Computed values

TiAuGeSi [P4/nmm, no. 129] | MN15-L (remark: doubtful) | index of refraction at 589 nm 3.562 | imaginary part of the refractive index at 589 nm 3.724